DFT results

KNa3Cu2As2 in No. 6 | DFT-r2SCAN (remark: doubtful) | orientationally averaged effective hole mass (harmonic average): 1.063 mₑ
NaLi2Sb in No. 160 | DFT-r2SCAN (remark: doubtful) | orientationally averaged effective hole mass (harmonic average): 0.351 mₑ
Sc2InAl2N5 in No. 107 | DFT (LDA) | orientationally averaged effective hole mass (harmonic average): 0.523 mₑ
Rb2BiSbO4 in No. 5 | PBEsol+D3(BJ) | orientationally averaged effective hole mass (harmonic average): 2.221 mₑ
Mg4Te7O in No. 146 | DFT (LDA) (remark: doubtful: the gap is so narrow that the bands may be inverted) | orientationally averaged effective hole mass (harmonic average): 0.377 mₑ
Al2ZrO5 in Cmcm | PBEsol+U | orientationally averaged effective hole mass (harmonic average): 1.142 mₑ
Cu2TeI3Br3 in No. 1 | HSE06+D3(BJ) (remark: doubtful: this method may have relaxed the cell to another structure than the given one) | orientationally averaged effective hole mass (harmonic average): 0.675 mₑ | highest phonon frequency at q = 0 for the cell used in the calculation: 201.7 cm-1 | ΔH_mix relative to Cu2TeBr6 (R-3) and Cu2TeI6 (R-3): 1.180 meV per atom
ZnCd4S2Se3 in No. 44 | DFT (LDA) | orientationally averaged effective hole mass (harmonic average): 0.175 mₑ